Task: estimate the ωB97M-V/C-PCM//B3LYP-D4 result for the wet-etch step in which aqueous HF₂⁻ breaks the In-As bond of the InAs cluster model In(OH)₂(H₂O)-AsH₂ (3 additional explicit water molecules, 1 M etchant, pathway in which the metal first binds the incoming group) (remark: this method missed its lab check; includes the metal's uptake of water; the metal may hold too few waters).
Answer: Gibbs energy of the reactant complex relative to the separated reactants (25 °C) -10.3 kJ/mol, Gibbs energy of the first transition state relative to the separated reactants (In-F forms, 25 °C) 0.9 kJ/mol, Gibbs energy of the first intermediate relative to the separated reactants (with the bond whole and a new group other than water on the metal, 25 °C) -23.9 kJ/mol, Gibbs energy of the second transition state relative to the separated reactants (H transfer, 25 °C) 65.3 kJ/mol, Gibbs energy of the second intermediate relative to the separated reactants (with the bond whole and a new group other than water on the metal, 25 °C) 22.9 kJ/mol and Gibbs energy of the third transition state relative to the separated reactants (In-F forms, 25 °C) 66.4 kJ/mol

Task: estimate the HSE06+D3(BJ) result for an O dangling bond (backed by one Hf) with F in place of the O near the interface of amorphous HfO2 on monolayer WSe2 (1.3 Å into the a-HfO₂ from interface 1) (remark: one site in one model; shallow levels aren't counted).
Answer: stable charge across the gap of monolayer WSe2 0.00 e